As1 Ba1 O6 Pd1 (space group No. 149) / DFT-r2SCAN / spectral position of the reflectivity minimum 720 nm / dip reflectance 9 %
C3 Ge1 Zr4 (space group No. 194) / DFT-r2SCAN / imaginary part of the interband dielectric function at 3 eV 12 / imaginary part of the interband dielectric function at 5 eV 8.8
Ce1 Cs2 S6 Sm2 (space group No. 12) / r2SCAN+rVV10 (remark: 4f levels left out) / energy above the convex hull 25 meV per atom / volumetric mass density 4.21 g/cm³
Ca3Pt3Tl2Pb (space group Amm2) / DFT-r2SCAN / mean Bader charge on calcium atoms 1.41 e / mean Bader charge on platinum atoms -1.35 e / mean Bader charge on thallium atoms -0.10 e / mean Bader charge on lead atoms 0.02 e
In4Sn3O12 (space group P-1) / r2SCAN shifted to the HSE06 gap / photon energy hν at the 1 per micron onset of direct absorption 3.10 eV / theoretical E_onset − E_g 0.34 eV / photon energy hν at the 10 per micron onset of direct absorption 4.12 eV / coefficient of direct absorption for 589 nm light 0.00 per μm / maximum theoretical PV efficiency for a 0.5-micrometer-thick absorber (direct absorption only) 4.0 %
Cu1 Hf1 Pd1 Rh1 (space group No. 216) / DFT-r2SCAN / mean Bader charge on hafnium atoms 1.77 e / mean Bader charge on rhodium atoms -0.94 e / mean Bader charge on palladium atoms -0.81 e / mean Bader charge on copper atoms -0.02 e
WTeSe (space group P-6m2) / DFT-HSE06 / theoretical band-gap energy 0.89 eV
Cu4 Ga1 In1 (space group No. 12) / DFT-r2SCAN / imaginary part of the interband dielectric function at 0.5 eV 62 / imaginary part of the interband dielectric function at 0.75 eV 46 / imaginary part of the interband dielectric function at 1 eV 26 / imaginary part of the interband dielectric function at 1.25 eV 13 / imaginary part of the interband dielectric function at 1.5 eV 10 / imaginary part of the interband dielectric function at 2 eV 18
Al1 Br1 Cl3 Cu1 (space group No. 1) / r2SCAN+rVV10 / ΔE_f -1.32 eV atom⁻¹
Zr4CuSnC2 (space group P-6m2) / DFT-r2SCAN / mean Bader charge on zirconium atoms 1.63 e / mean Bader charge on copper atoms -1.20 e / mean Bader charge on tin atoms -0.99 e / mean Bader charge on carbon atoms -2.17 e
Hf3 Ir2 Mn1 (space group No. 65) / DFT-r2SCAN / reflectance (λ = 450 nm) 51 % / reflectance (λ = 550 nm) 52 % / reflectance (λ = 633 nm) 51 % / reflectance (λ = 650 nm) 51 %
Rh1 Sr2 Zn1 (space group No. 160) / r2SCAN+rVV10 (remark: metallic, and in good metals electrons carry most of the heat) / electronic part of the thermal conductivity (WF law, r2SCAN, 300 K) 44 W/(m K) / B/G ratio 2.62 / longitudinal sound velocity 3.07 km s⁻¹ / S-wave velocity V_S 1.54 km s⁻¹ / mean acoustic wave velocity 1.73 km s⁻¹ / T_Debye 162 K / amorphous limit of the lattice thermal conductivity 0.34 W/(m K)